InS₆Sb₃ (space group Cmc2₁, #36) by rVV10 → heat of formation -0.39 eV atom⁻¹
Bi₆ClIO₈ (space group I4/mmm, #139) by DFT-HSE06 → formation energy referenced to the P4/mmm phases of Bi₃O₄I and Bi₃O₄Cl 5.494 meV atom⁻¹